PBEsol gives Rh₂LaO₆ (space group P3̄1m) (+1.2% biaxial strain in the (10-10) plane) a net magnetization of 0.30 μB per atom.

r2SCAN predicts that Ni₄PtRuSi₆ (space group Pmm2) has a bulk elastic modulus of 197 GPa.